DFT results

AgSb in P4/mmm / PBE (remark: doubtful: the cell and its end members may not have kept one structure) / ΔH$_{mix}$ from the Fm$\bar{3}$m end members Ag and Sb: -2.823 meV/atom